| formula | space group | system | method | remark | result |
|---|---|---|---|---|---|
| zinc-blende SiGe | F-43m | P on Ge's site next to interstitial O, an ordered alloy, charge -1, C2v symmetry | RPBE at r2SCAN's lattice | - | average O–Si bond length (2 bonds of the defect O, 64-site supercell, single k-point) 1.752 angstrom; average P–Si bond length (2 bonds of the defect P, 64-site supercell, single k-point) 2.286 angstrom |
| reaction Ti(N(CH3)2)2Cl2(g) + 3 SiH3Cl(g) → TiSi2(s) + 2 CH3NCH2(g) + SiCl2(g) + 4 H2(g) + 3 HCl(g) | - | - | ωB97M(2) with measured sublimation enthalpies and rev-vdW-DF2's formation energy of the solid | the same calculation in ωB97M-V missed its lab check | Δ_rH(298 K) 5.62 eV |
| bare (10-10)-oriented AlN surface | - | ordered monolayer of the thiol C2H6S (R-SH → RS* + H*, R = ethyl, H* on a surface anion), 3.24 molecules/nm², 1 per cell | rev-vdW-DF2 | this kind of calculation missed its lab check; such changes were mostly too negative | coating-induced vacuum level shift without band bending -0.89 eV |
| ferroelectric Pca2_1 HfO2(001) film sandwiched between Mo(110) electrodes under short-circuit conditions | - | 8 cation planes thick, bcc Mo strained to fit the film, abrupt single-domain model, polarization counted from cubic fluorite, with 1/2 O removed for each outermost cation at its top interface | PBEsol on r2SCAN+rVV10 geometries | not checked against measurements; such voltages were far off in lab checks, mostly with the wrong sign | built-in voltage V_bi (top minus bottom electron barrier, D = 0) -0.70 V |
| non-crystalline In-Zn oxide of metal composition In:Zn = 5:1 | - | Zn atom (bonded to 5 O at 2.00 to 2.32 Å), defect-free quenched configuration #7 | r2SCAN with semicore states | such values missed their lab check; a learned potential made the glass | C_Q (e²qQ/h) of ⁶⁷Zn 25.7 MHz |
| short-circuited capacitor of tetragonal P4mm PbZr0.5Ti0.5O3(001) with Co-terminated CoAl(001) electrodes | - | 16 cation planes thick, ending in (Zr,Ti)O2 below and PbO above, ordered alloy, CsCl-type CoAl strained to fit the film, abrupt single-domain model | PBEsol on r2SCAN+rVV10 geometries | not checked against measurements; sensitive to spin; a band edge is near the Fermi level in r2SCAN+rVV10, so carriers may spill into the film; such voltages were far off in lab checks, mostly with the wrong sign | built-in voltage V_bi (top minus bottom electron barrier, D = 0) 0.23 V |
| hydroxylated m-ZrO2(-111) slab with 4.5 bridge-bonded OH per nm² of surface | - | C atom (bonded to 3 H and C; one of 2 alike) of intact adsorbed Hf(MeCp)2Me(OMe), surface coverage 0.75 nm⁻² | PBEsol ΔSCF on r2SCAN+rVV10 geometries | its lab check passed, but had no case like this | C 1s core ionization energy (relative to the vacuum level of the surface with no adsorbate, calibrated using one experimental peak) 289.73 eV |
| hydroxylated α-Al2O3(0001), with 15.3 bridging OH per nm² | - | N atom (in a molecule with no bond to the surface; bonded to 2 C and Ta; N-C 1.45 Å, N-Ta 1.98 Å) of intact adsorbed Ta(NMe2)5, coverage 0.73 per nm² | r2SCAN+rVV10 | - | height relative to the topmost heavy atom of the surface before adsorption 6.6 angstrom |
| bilayer of GaSe-type GaInSe2 (Se-Ga-In-Se from the bottom) in AbbA BccB stacking | - | site letters run upward through the stack, cations lowercase and anions uppercase | r2SCAN+rVV10 | - | vertical distance between the nearest atomic planes of adjacent layers 3.202 angstrom; frequency of the shearing vibration between rigid layers 13.0 cm-1; rigid-layer breathing mode frequency 23.3 cm-1 |
| H interstitial in an amorphous Sn-Zn mixed oxide (Sn:Zn = 1:1 by moles of metal) | - | site average | HSE06 + transition-state theory with r2SCAN prefactors | a learned potential made the glass; not checked against measurements; only 5 of 18 sites gave a value; in r2SCAN it would probably ionise first at most sites; a larger cell would probably lower r2SCAN's barrier at some sites | log10(rate/s⁻¹) at T = 100 °C, hydroxyl formation from H bound to metal, lowest-barrier hop, defect charge -1 3.4; log10(rate/s⁻¹) at T = 250 °C, hydroxyl formation from H bound to metal, lowest-barrier hop, defect charge -1 6.2; log10(rate/s⁻¹) at T = 400 °C, hydroxyl formation from H bound to metal, lowest-barrier hop, defect charge -1 7.8 |
| isolated Ge adatom on W(110) | - | - | r2SCAN+rVV10 | - | nearest-neighbour distance to W at the saddle point for the most facile hop 2.51 angstrom; adatom height at the transition state of the easiest hop, relative to the clean surface's outermost atom 2.06 angstrom; net atomic charge from Bader analysis at the saddle of the easiest hop -0.23 e; magnitude of the adatom's Hirshfeld spin moment at the transition state of the lowest-barrier hop 0.00 μ_B |
| InSb (F-43m) at a substitutional Hg doping level of 4.5×10²⁰ cm⁻³ (In-site dopant fraction x = 3.12%) | - | periodically arranged neutral impurities, cell dimensions from r2SCAN+rVV10 for the undoped crystal, no spin-orbit interaction | TASK on r2SCAN geometries | not checked against measurements | impurity scattering potential for holes (rms matrix element times cell volume) at q = 0.48 Å⁻¹ and 0.25 eV from the valence band edge 84 eV Å³ |
| SnF3–OSn(OH)3 + H3O⁺(aq) (Sn–O acid hydrolysis, SnO2 cluster model) | - | extra explicit H2O: 3, etchant: 1 mol/L, reaction type: hydrolysis | B3LYP-D4/C-PCM | this method missed its lab check; the metal has fewer neighbors than in many solids, so may react far more easily than its film; the metal may hold too few waters; ωB97M-V's barriers on metals are below measured ones; forms with a further bridge, which can be much lower, were left out | ΔG(lower → upper point) at T = 25 °C using the barrier-determining pair from ωB97M-V 64.1 kJ mol⁻¹ |
| 4H-SiC | - | B(C)–Ge(Si) pair, 4H polytype, charge +1, spin 1, on the hexagonal site of Si and the quasi-cubic site of C, about C1 symmetry, nucleus: Ge with 3 C at 1.94 to 1.96 Å and 1 B at 2.04 Å, part of the defect, 2.04 Å from the atom with the most spin | PBEsol on HSE06 geometries | the ground state is unsure | spin density integrated over the atom's Voronoi cell 0.067 electrons |
| NaCl-type MgO with 4 Zn substituted for Mg per 16 formula units | - | one quasi-random cell, stress-free, space group Fmm2, pseudocubic axes a ≤ b ≤ c | r2SCAN+rVV10 | not checked against measurements; includes local shifts around the defects | average a-axis polar displacement of magnesium atoms 0.000 angstrom; average polar displacement of Mg along b 0.000 angstrom; mean polar off-centring of magnesium along the c axis 0.000 angstrom; ionic contribution to the polarization based on formal charges 0.0 μC/cm² |
| cubic Y2O3 | Ia-3 | Ni on Y's site, on the Y site with 6 O neighbours at a mean 2.28 Å, net spin 0 μB at charge +1 and 1 μB at charge 0 | HSE06 | a lower electronic state was found; such values missed their lab check | Franck–Condon energy E_FC in final charge state +1, from the ground-state geometry of initial charge state 0 1.41 eV; dimensionless Huang–Rhys coupling constant S for the defect relaxing in charge state +1 from its charge 0 geometry 31; effective vibrational energy ħΩ of the charge +1 state along the +1/0 configuration coordinate 41 meV; Franck–Condon energy E_FC in final charge state 0, from the ground-state geometry of initial charge state +1 1.40 eV; dimensionless Huang–Rhys coupling constant S for the defect relaxing in charge state 0 from its charge +1 geometry 40; effective vibrational energy ħΩ of the charge 0 state along the +1/0 configuration coordinate 31 meV |
| Bi/Al(111) (single adatom, B step, triangular microfacet) | - | - | transition-state theory on r2SCAN+rVV10 | this method missed its lab check on barriers | edge-diffusion jump rate per path along the base of the step at 25 °C 1300 s⁻¹; edge-diffusion jump rate per path along the base of the step at 100 °C 78000 s⁻¹; edge-diffusion jump rate per path along the base of the step at 250 °C 8.4e+06 s⁻¹; edge-diffusion jump rate per path along the base of the step at 400 °C 1.1e+08 s⁻¹ |
| Ru(cyclo[CH2CHCHCHCHCH])(CO)3 adsorbed on Ru(10-15) precovered with 5.9 CO per nm² | - | slab area 1.69 × 10⁻¹⁴ cm² per cell | rev-vdW-DF2 | an adsorbate's ring lies on the surface, and has nearly left its metal; an adsorbed state may be short-lived | d_min(Ru_ads-Ru_surf) 2.66 angstrom; d(C_ads–Ru_surf), shortest 2.02 angstrom; d(O_ads–Ru_surf), shortest 2.23 angstrom; longest carbon-carbon bond length in the adsorbate 1.52 angstrom; maximum Ru-C bond length within the adsorbate 2.26 angstrom; maximum C-O bond length within the adsorbate 1.23 angstrom |
| the gas-phase ligand exchange AlH(CH3)Cl + AlH3 → AlH2Cl + AlH2(CH3) | - | - | r2SCAN-D4//ωB97X-D3(BJ) | not checked against measurements | molar reaction enthalpy Δ_rH at T = 298 K 5.1 kJ mol⁻¹ |
| CH3* on Al/Ir-terminated IrAl(110) precovered with 3.9 Al*/nm² | - | slab area 1.02 × 10⁻¹⁴ cm² per cell | rev-vdW-DF2 | - | d(C_ads–Al_surf), shortest 1.96 angstrom; C–H bond length in the adsorbate 1.10 angstrom |
| quartz-type GeO2 | - | interstitial arsenic (As(i)) diffusion, path: the lowest for long-range travel, charge -1 | PBEsol | a rival form or path lies close; not checked against measurements | lowest eigenvalue of the saddle-point elastic dipole tensor relative to the orientation-averaged ground state (positive for lattice expansion) -3.8 eV; middle principal value of the elastic dipole difference between the transition state and the orientational average of the ground state, positive for expansion -0.9 eV; largest eigenvalue of ΔP_ij = P_ij(saddle) − ⟨P_ij(ground state)⟩ averaged over orientations (positive for lattice expansion) 8.3 eV |
| MgZnO2 | Pmc21 | C on O's site, an ordered alloy, on the 2a site with 2 Mg + 2 Zn neighbours at a mean 1.98 Å | DD-RSH-CAM | a charge may not be stable | zero-phonon transition energy for hole capture by the q = +3 defect 2.96 eV; reorganisation energy λ for hole capture by a centre of charge +3 1.41 eV; mean energy of the phonons coupled to hole capture by a centre of charge +3 50 meV; lower-bound Huang-Rhys factor for capture of a hole by the defect with charge +3 28.5; classical activation energy for non-radiative capture of a hole by the defect with charge +3 0.42 eV; peak emission energy E_em for hole capture at charge +3 (if radiative) 1.55 eV |
| amorphous Ga-Zn oxide (Ga:Zn = 1:2) | - | O atom (neighbours Ga at 1.83 Å (which has 4 O), Zn at 1.88 Å (4 O), Zn at 1.92 Å (4 O); 3.75 Å from the defect) at an O vacancy (charge +2; the missing O was bonded to 1 Ga and 2 Zn; nearest metals Zn at 2.4 Å, Ga at 2.4 Å, Zn at 3.0 Å, Zn at 3.2 Å and Zn at 3.5 Å) | LAK on r2SCAN geometries | such values missed their lab check; a learned potential made the glass | C_Q (e²qQ/h) of ¹⁷O 4.47 MHz; quadrupole asymmetry parameter η 0.63 |
| cubic SrTiO3 | Pm-3m | Na on Ti's site | HSE06 | - | d_min(Na–O), q = +1 2.13 angstrom; Na displacement from the ideal lattice site, charge state +1 0.22 angstrom |
| substitutional zinc (Zn_Al) near the interface in an amorphous Al2O3-on-In3GaZn2O8 stack, both layers amorphous | - | 5-coordinated site (all O) in amorphous Al2O3, 0.7 Å away from interface 2 | HSE06 | one site in one model; the glass itself may hold the carrier; this method missed its lab check | ε_vert(0→-1) − E_VBM(a-In3GaZn2O8) 1.09 eV; lattice relaxation energy following the vertical 0 → -1 transition 0.91 eV; mass-weighted atomic displacement on charge capture or emission, ΔQ (0/-1) 4.2 amu^½ Å |
| amorphous GeSe | - | one N2 molecule, at one cell's bottleneck, in a ring of 10 Ge and 6 Se atoms, centred 2.32 Å from the nearest atom of the undisturbed glass, closest contact N to Se 2.79 Å | r2SCAN+rVV10 | a learned potential made the glass | hopping distance for the barrier crossing 9.2 angstrom; largest net atomic displacement in the glass network on barrier crossing 0.3 angstrom; saddle-point energy of that single hop relative to its higher-energy endpoint (lower-precision settings) 0.66 eV; energy barrier for that single jump from its lower-energy side at coarser settings 1.18 eV |
| (101)-oriented alpha-cristobalite SiO2 with 4.9 Q3 Si-OH surface sites per nm² | - | band of the bend of OH bonded to Hf (the higher in wavenumber of 2 such; one mode per cell) at the reacting site after the step O-Hf(NEtMe)(OH)2* + H2O → O-Hf(OH)3* + HNEtMe (earlier: Hf(NEtMe)4 binds at O-H and loses NEtMe as HNEtMe, then H2O replaces the grafted group's NEtMe with OH, releasing HNEtMe (twice)), computational cell 1.6 nm² in area | r2SCAN+rVV10 | such values missed their lab check in r2SCAN+rVV10; the product may have lower forms; less sure, as it couples to atoms that were held | harmonic normal-mode frequency 745 cm-1 |
| zinc-blende GaAs | - | Ir(Ga) center, charge 0, spin 1, about Cs symmetry, nucleus: Ga with 4 As at 2.45 Å, 4.05 Å from the atom with the most spin, mean of 2 alike | r2SCAN on HSE06 geometries | the ground state is unsure | spin density integrated over the atom's Voronoi cell 0.030 electrons |
| hydrogen-doped cubic-phase SrTiO3 (Pm-3m) (H on 1.23% of O sites, 6.2×10²⁰ H atoms per cm³) | - | periodically repeated neutral dopants, lattice constants fixed at the undoped r2SCAN values, no SOC | TASK on r2SCAN geometries | not checked against measurements | height of the Fermi level above the conduction band bottom 0.099 eV |
| otherwise clean Si(001)-2×1 | - | band of the antisymmetric Si-H stretch of SiH2 bonded to two Si (one mode per cell) at the reacting site before the step SiH2* → Si* + H2(g) (bridging the two atoms of one dimer (Si and Si)), 2.4 nm² cell | r2SCAN+rVV10 | not checked against measurements | out-of-plane IR intensity per cell 0.0 km/mol |
| wurtzite Al0.67Sc0.33N alloyed with Y at 16.7% of the cation sites | - | Al24Sc16Y8N48 SQS (one configuration), (0001) film strained biaxially by 0%, homogeneous +P to -P or reverse switching through the layered hexagonal structure | LDA | the same calculation in r2SCAN+rVV10 missed its lab check; real films switch at far lower fields | ideal coercive field from the steepest point of the switching energy profile, forward 14.3 MV/cm; E_c (intrinsic, max. path slope, backward) 14.3 MV/cm |
| HfSiO4 | I41/amd | Si on Hf's site next to a vacancy of O, in its lowest form at each charge | HSE06 | the supercell may bias an open shell's anisotropy; not checked against measurements | lowest principal value of the elastic dipole tensor for q = -1, E_F = E_VBM (positive = expansive) -4.2 eV; middle eigenvalue of the elastic dipole tensor, charge state -1, E_F at the valence band maximum (positive for lattice expansion) 1.0 eV; largest eigenvalue of the defect force-dipole tensor at charge -1, with the Fermi level at the valence band edge (positive when the defect expands the lattice) 2.1 eV |